Computed values

| Compound | Case | Theory | Remark | TS distance between the H and As atoms that become bonded [Å] | TS bond length of the C–H bond that is cleaved [Å] | TS bond length of the shorter of the two As–C bonds that are cleaved [Å] | TS bond length of the longer of the two As–C bonds that are cleaved [Å] | Lower bound on the TS imaginary frequency [cm^-1] |
|---|---|---|---|---|---|---|---|---|
| otherwise clean InAs(111)B-2×2 | reaction C2H5* → H* + C2H4(g) (β-hydride elimination; the group's β H atom goes to a surface As atom that is bonded to its site) at two atoms of one trimer (As-C2H5 and bare As), 1.92 nm² simulation cell | r2SCAN+rVV10 | other bonds change too; the saddle covers only part of the step; the surface rearranged as it relaxed | 1.72 | 1.47 | 3.89 | 4.11 | 1142 |
| otherwise H-covered Si(001) with a (2×1) reconstruction | reaction AsHC(CH3)3* → AsH2* + CH2C(CH3)2(g) (β-hydride elimination; the group's β H atom goes to the As atom that bore the alkyl) at the two atoms of one dimer (Si-AsHC(CH3)3 and Si-H), 2.36 nm² simulation cell | r2SCAN+rVV10 | a structure isn't fully relaxed; the saddle may be that of another motion | 3.18 | 1.10 | 3.61 | 3.84 | 896 |